{"compound": "tetragonal Ag₂I₄Te", "space_group": "I4/m", "method": "r²SCAN+rVV10", "energy spacing of the two uppermost valence bands [eV]": 0.28}
{"compound": "orthorhombic Br₃Cl₄Cs₃Ge₂", "space_group": "Imm2", "method": "r²SCAN+rVV10", "energy spacing of the two uppermost valence bands [eV]": 0.46}
{"compound": "orthorhombic Ag₂SrTe₂", "space_group": "Pnma", "method": "r²SCAN+rVV10", "energy spacing of the two uppermost valence bands [eV]": 0.00}
{"compound": "monoclinic Ag₂As₂Cs₃Rb", "space_group": "Pm", "method": "r²SCAN+rVV10", "energy spacing of the two uppermost valence bands [eV]": 0.39}
{"compound": "monoclinic Bi₂O₇Te₂", "space_group": "C2/m", "method": "r²SCAN", "energy spacing of the two uppermost valence bands [eV]": 0.43}
{"compound": "M'-type ErO₄Ta", "method": "r²SCAN", "energy spacing of the two uppermost valence bands [eV]": 0.10}
{"compound": "orthorhombic BeCl₄Li₂", "space_group": "Pnma", "method": "r²SCAN", "energy spacing of the two uppermost valence bands [eV]": 0.00}
{"compound": "rhombohedral At₂Lu₂Sn", "space_group": "R3̄m", "method": "r²SCAN+rVV10", "energy spacing of the two uppermost valence bands [eV]": 0.00}
{"compound": "cubic K₂O₁₂P₃PrZr", "space_group": "P2₁3", "method": "r²SCAN", "energy spacing of the two uppermost valence bands [eV]": 0.00}
{"compound": "triclinic C₁₆H₂₈N₂NiO₁₀S₄", "space_group": "P1̄", "method": "r²SCAN+rVV10", "energy spacing of the two uppermost valence bands [eV]": 0.02}
{"compound": "rhombohedral Bi₅Cl₁₂Ga₃", "space_group": "R3̄c", "method": "r²SCAN+rVV10", "energy spacing of the two uppermost valence bands [eV]": 0.00}
{"compound": "MgSnP14", "space_group": "Pnma", "method": "r²SCAN", "energy spacing of the two uppermost valence bands [eV]": 0.00}
{"compound": "monoclinic CaCd₂O₄Zn", "space_group": "P2/m", "method": "r²SCAN", "energy spacing of the two uppermost valence bands [eV]": 0.07}
{"compound": "monoclinic AcCs₂ScSe₄", "space_group": "P2/m", "method": "r²SCAN+rVV10", "energy spacing of the two uppermost valence bands [eV]": 0.03}
{"compound": "monoclinic AgC₂LaO₆", "space_group": "C2/c", "method": "r²SCAN", "energy spacing of the two uppermost valence bands [eV]": 0.00}
{"compound": "tetragonal Ag₅Cl₈La", "space_group": "I4̄", "method": "r²SCAN", "energy spacing of the two uppermost valence bands [eV]": 0.12}
{"compound": "orthorhombic C₆H₈BrN", "space_group": "Pnma", "method": "r²SCAN+rVV10", "energy spacing of the two uppermost valence bands [eV]": 0.00}
{"compound": "triclinic C₂H₈ClN₅O", "space_group": "P1̄", "method": "r²SCAN+rVV10", "energy spacing of the two uppermost valence bands [eV]": 0.38}
{"compound": "K2GaCl4F", "space_group": "P4/mmm", "method": "r²SCAN+rVV10", "energy spacing of the two uppermost valence bands [eV]": 0.32}
{"compound": "monoclinic Ge₂Na₃PaS₆", "space_group": "C2/m", "method": "r²SCAN", "energy spacing of the two uppermost valence bands [eV]": 0.45}
{"compound": "tetragonal PdRbS₄V", "space_group": "I4/mcm", "method": "r²SCAN+rVV10", "energy spacing of the two uppermost valence bands [eV]": 0.30}
{"compound": "orthorhombic BiInS", "space_group": "Pnma", "method": "r²SCAN+rVV10", "energy spacing of the two uppermost valence bands [eV]": 0.00}
{"compound": "monoclinic CePbSe₄Tl₂", "space_group": "P2/m", "method": "r²SCAN+rVV10", "energy spacing of the two uppermost valence bands [eV]": 0.74}
{"compound": "monoclinic BrFr₂HO", "space_group": "P2₁/m", "method": "r²SCAN+rVV10", "energy spacing of the two uppermost valence bands [eV]": 0.00}
{"compound": "Cs4Ga2Se5", "space_group": "P-1", "method": "r²SCAN+rVV10", "energy spacing of the two uppermost valence bands [eV]": 0.00}
{"compound": "monoclinic Br₆K₃Rb₂Tl", "space_group": "C2/m", "method": "r²SCAN+rVV10", "energy spacing of the two uppermost valence bands [eV]": 0.65}
{"compound": "monoclinic GaPS₂Se₂", "space_group": "C2", "method": "r²SCAN+rVV10", "energy spacing of the two uppermost valence bands [eV]": 0.59}
{"compound": "tetragonal Ba₂HfN₄Zr", "space_group": "P4mm", "method": "r²SCAN", "energy spacing of the two uppermost valence bands [eV]": 0.00}
{"compound": "Y2InNpO8", "space_group": "Cmmm", "method": "r²SCAN", "energy spacing of the two uppermost valence bands [eV]": 0.06}
{"compound": "RbAg2IrCl6", "space_group": "R-3", "method": "r²SCAN+rVV10", "energy spacing of the two uppermost valence bands [eV]": 0.00}
{"compound": "Ag4ZrS4", "space_group": "I-42m", "method": "r²SCAN", "energy spacing of the two uppermost valence bands [eV]": 0.06}
{"compound": "rhombohedral Cl₆DyIn₂Tl", "space_group": "R3", "method": "r²SCAN+rVV10", "energy spacing of the two uppermost valence bands [eV]": 0.30}